Simulation summary

According to hybrid DFT (HSE06), interstitial H near the interface of pseudomorphic Ge on Si(001) (7.3 Å into the Ge from interface 1, bonded to 2 Ge at charge +1, bonded to 1 Ge at charge -1) (remark: one site in one model; shallow levels aren't counted) has a stable charge with the Fermi level at the VBM of Ge of 1 e and a stable charge with the Fermi level at the CBM of Ge of -1 e.